rev-vdW-DF2 gives an ordered monolayer of the alkyne C10H18 (R-C≡CH → RCC* + ½ H2, R = octyl) on bare (111)-oriented rhodium surface (Γ = 4.02 molecules nm⁻², 1/cell) (remark: not checked against measurements) a grafting energy per molecule from the vapour onto the ungrafted surface (favourable when negative) of -2.65 eV, an areal reaction energy ΔE/A (uncoated surface and gas as reference, ΔE < 0 favorable) of -10.7 eV/nm² and a φ (uncoated substrate) of 5.46 eV.